Calculated properties

crystal, system, method, remark, result
clean TiN (100) facet, "reaction RuCp2 → C10H9Ru* + H* (by C-H scission, on the surface's metal atoms; RuCp2 = bis(cyclopentadienyl)ruthenium) at a full inhibitor layer of aniline (bound by aniline → C6H6N* + ½ H2; 4.5 per nm²), less one molecule per cell,, supercell area 1.78 nm², p_gas = 10 Pa", transition-state theory on rev-vdW-DF2//r2SCAN+rVV10, not checked against measurements; an unconfirmed saddle; with estimated vibrations, "Arrhenius activation energy at 250 °C, relative to the adsorbed state 1.06 eV; log10 of the rate constant from the adsorbed state in s⁻¹ at 250 °C 2.6; base-10 logarithm of the reactive sticking coefficient, 250 °C -3.8"
amorphous SiO2 surface bearing 4.1 OH groups per nm², "reaction [C2H3O2]* + Mo(C6H6)2 → [C2H3O2]Mo(C6H6)* + C6H6 at a full inhibitor layer of acetic acid (bound by AcOH + OH* → C2H3O2* + H2O; 3.4 per nm²), less one molecule per cell,, supercell area 1.45 nm², p_gas = 10 Pa", transition-state theory on r2SCAN+rVV10, "not checked against measurements; from a constrained structure, not a true saddle; one patch of a glass that a learned potential made; the slab has a lower form; with estimated vibrations", "Arrhenius activation energy at 250 °C, relative to the adsorbed state 1.71 eV; log10 of the frequency factor for reaction of the adsorbed molecule in s⁻¹ at 250 °C 12.0; log10 of the rate constant from the adsorbed state in s⁻¹ at 250 °C -4.5"